Calculated properties

amorphous SiO2 with 4.1 OH per nm², band of the symmetric C-H stretch of CH2 bonded to C and Si (one mode per cell) at the reacting site after the step O-H* + O-Si(nPr)Cl2* → (O)2Si(nPr)Cl* + HCl (earlier: Si(nPr)Cl3 binds at O-H and loses Cl as HCl), 1.5 nm² cell | r2SCAN+rVV10 (remark: not checked against measurements; one small patch, and a learned potential made the glass; the product may have lower forms) | integrated IR absorption intensity per cell, polarised along the surface normal: 0.4 km/mol
bare silicon (001) surface with a 2×1 reconstruction, band of the bend of CH bonded to three Si (mixed with the scissor of AsH2 bonded to Si; 3 modes per cell) at the reacting site after the step AsH3(g) → AsH2* + H* (at the two atoms of one dimer (bare Si and bare C)), lateral cell size 2.4 nm² | PBEsol (remark: not checked against measurements; the product may have lower forms; rough, from few k-points) | infrared intensity per cell, sum of the two in-plane polarizations: 84 km/mol
clean Si0.5Ge0.5(001)-2×1, band of the scissor of AsH2 bonded to Si (one mode per cell) at the reacting site after the step AsH3(g) → AsH2* + H* (at the two atoms of one dimer (bare Si and bare Si)), 2.5 nm² cell | rev-vdW-DF2 (remark: not checked against measurements; the product may have lower forms) | integrated IR absorption intensity per cell, polarised along the surface normal: 0.8 km/mol
β-phase Si$_{3}$N$_{4}$ (0001) surface with areal densities of 6.0 NH$_{2}$/nm² and 6.0 NH/nm², band of the twist of NH2 bonded to Hf and Si (mixed with the wag of NH2 bonded to Hf and Si; the higher in wavenumber of 2 such; one mode per cell) at the reacting site before the step N-HfCl2(NH2)* + NH3 → N-HfCl(NH2)2* + HCl (earlier: HfCl4 binds at N-H and loses Cl as HCl, then NH3 replaces the grafted group's Cl with NH2, releasing HCl), lateral cell size 1.5 nm² | PBEsol (remark: not checked against measurements) | integrated IR absorption intensity per cell, polarised along the surface normal: 22 km/mol